Compound & Case & Method & Remark & EA_vert [eV] & AEA [eV] & Anion VDE [eV] \\
\hline
gaseous Cr(C2H4)(CO)4 & name: tetracarbonyl(ethylene)chromium & r²SCAN-D4//ωB97X-D3(BJ) & not checked against measurements & 1.42 & 1.83 & 2.43 \\